DFT results

At the r²SCAN+U level, UPu6O12 [R-3] shows a shortest U–O bond length of 2.17 Å and a shortest Pu–O bond length of 2.29 Å.